Calculated properties

Within PET-MAD-S 1.6+D3(BJ) (machine-learned potential), trigonal Mg₂In₂Se₅ [#164] is found to have a modulus of rigidity (Hill average) of 18.37 GPa, an isotropic Young's modulus in the Voigt–Reuss–Hill (VRH) scheme of 47.96 GPa, an elastic stiffness coefficient c11 of 82.02 GPa, an elastic stiffness coefficient c12 of 35.97 GPa, an elastic stiffness coefficient c13 of 16.74 GPa and an elastic stiffness coefficient c33 of 70.94 GPa.

Within PET-MAD-S 1.6+D3(BJ) (machine-learned potential), trigonal CsK₂Br₃ [#164] is found to have a modulus of rigidity (Hill average) of 7.85 GPa, an isotropic Young's modulus in the Voigt–Reuss–Hill (VRH) scheme of 19.99 GPa, an elastic stiffness coefficient c11 of 24.15 GPa, an elastic stiffness coefficient c12 of 7.10 GPa, an elastic stiffness coefficient c13 of 11.90 GPa and an elastic stiffness coefficient c33 of 22.03 GPa.

Within PBEsol, KNa2Bi [Fm-3m] (on the lattice of KNa2Sb) is found to have a modulus of rigidity (Hill average) of 15.02 GPa, an isotropic Young's modulus in the Voigt–Reuss–Hill (VRH) scheme of 36.96 GPa, an elastic stiffness coefficient c11 of 35.87 GPa, an elastic stiffness coefficient c12 of 16.37 GPa, an elastic stiffness coefficient c44 of 20.06 GPa and a νH of 0.231.

Within PBEsol, tetragonal ordered In₀.₇₅Ga₀.₂₅Sb [#121] is found to have a modulus of rigidity (Hill average) of 22.79 GPa, an isotropic Young's modulus in the Voigt–Reuss–Hill (VRH) scheme of 58.44 GPa, an elastic stiffness coefficient c11 of 65.35 GPa, an elastic stiffness coefficient c12 of 34.38 GPa, an elastic stiffness coefficient c13 of 34.49 GPa and an elastic stiffness coefficient c33 of 65.10 GPa.

tetragonal TaMoW₆ [#123] was studied in PBEsol, where its modulus of rigidity (Hill average) equals 145.8 GPa, its isotropic Young's modulus in the Voigt–Reuss–Hill (VRH) scheme equals 377.2 GPa, its elastic stiffness coefficient c11 equals 494.6 GPa, its elastic stiffness coefficient c12 equals 227.6 GPa, its elastic stiffness coefficient c13 equals 191.8 GPa and its elastic stiffness coefficient c33 equals 531.7 GPa.

Within PET-OMat-S (machine-learned potential), hexagonal La₃CuAl₃Si₂ [#189] is found to have a modulus of rigidity (Hill average) of 38.55 GPa, an isotropic Young's modulus in the Voigt–Reuss–Hill (VRH) scheme of 98.13 GPa, an elastic stiffness coefficient c11 of 101.0 GPa, an elastic stiffness coefficient c12 of 46.88 GPa, an elastic stiffness coefficient c13 of 57.76 GPa and an elastic stiffness coefficient c33 of 129.7 GPa.

Within PET-OMat-S (machine-learned potential), orthorhombic Cu₂ZnPbS₂Se₂ [#42] is found to have a modulus of rigidity (Hill average) of 21.65 GPa, an isotropic Young's modulus in the Voigt–Reuss–Hill (VRH) scheme of 57.77 GPa, a νH of 0.334, an aggregate compressional wave velocity VP of 3.917 km s⁻¹, an aggregate shear-wave velocity VS of 1.956 km s⁻¹ and a Debye temperature (elastic) of 230.4 K.

cubic ZrCu₂In [#225] (under an applied pressure of 8 GPa) was studied in PET-OMAD-S (machine-learned potential), where its modulus of rigidity (Hill average) equals 58.78 GPa, its isotropic Young's modulus in the Voigt–Reuss–Hill (VRH) scheme equals 156.8 GPa, its elastic stiffness coefficient c11 equals 203.7 GPa, its elastic stiffness coefficient c12 equals 134.3 GPa, its elastic stiffness coefficient c44 equals 83.69 GPa and its νH equals 0.334.